First-principles data

At the HSE06+D3(BJ) level, a nanosheet of HfSeTe in C2/m (layer count 3) (remark: doubtful: this k-mesh is coarse for a metal) shows an electron affinity χ of 4.8 eV.
At the DFT-PBEsol level, TaKO<sub>3</sub> (11-20) in R-3 (8.1-Å-thick slab) shows an electron affinity χ of 2.3 eV.
According to r2SCAN+rVV10, CuAgCs<sub>2</sub>O<sub>4</sub> (010) in Amm2 (10.4-Å-thick slab) has an electron affinity χ of 2.5 eV.
According to DFT-HSE06, ZrAl<sub>2</sub>PbO<sub>6</sub> (11-20) in P-3m1 (6.9-Å-thick slab) has an electron affinity χ of 2.4 eV.
At the DFT-r2SCAN level, a (010) film of Mg5CdS6 (about 11 Å thick ({110} on the underlying cubic axes), with Te for the outermost S) shows an electron affinity χ of 3.9 eV.
According to DFT-PBEsol, the (010) surface of InAl3P3As in Cm (4.0 Å film) has an electron affinity χ of 3.8 eV.
At the DFT-HSE06 level, NaICl<sub>2</sub> (10-10) in P6<sub>3</sub>/mmc (7.6-Å-thick slab) shows an electron affinity χ of 4.2 eV.
At the PBEsol+D3(BJ) level, ordered In<sub>0.5</sub>Ga<sub>0.5</sub>P (010) in Cm (4.0-Å-thick slab) shows an electron affinity χ of 3.6 eV.
At the HSE06+D3 level, a nanosheet of ordered GaTe<sub>0.5</sub>S<sub>0.5</sub> in C2/m (1-layer-thick film) shows an electron affinity χ of 3.8 eV.
At the TPSS level, InCsBr<sub>3</sub> (010) in P-1 (7.5-Å-thick slab) shows an electron affinity χ of 2.7 eV.
According to DFT-PBEsol, ordered Cd<sub>0.8</sub>Zn<sub>0.2</sub>S (100) in Imm2 (8.1-Å-thick slab) has an electron affinity χ of 4.2 eV.
According to N12-SX, a (11-20)-oriented film of TiBaF<sub>6</sub> (thickness ≈ 7 Å, Br substituted for the outermost F) has an electron affinity χ of 4.7 eV.
According to vdW-DF3-opt1, a sheet of NiSe2 has an electron affinity χ of 5.0 eV.
At the HSEsol level, Ba<sub>2</sub>SbSnP (010) in P2<sub>1</sub>/m (9.2-Å-thick slab) shows an electron affinity χ of 2.5 eV.
At the DFT-PBEsol level, the (11-20) surface of In3Ga2P4Sb in R3m (6.2 Å film) shows an electron affinity χ of 4.8 eV.
According to PBEsol+D3, a nanosheet of BiSeBr in P6<sub>3</sub>mc (layer count 4) (remark: doubtful) has an electron affinity χ of 5.9 eV.